WRh (Pmma, #51), +2.4% equibiaxial strain in (010)
functional: r2SCAN
remark: without LO-TO splitting
top optical phonon: 191 cm⁻¹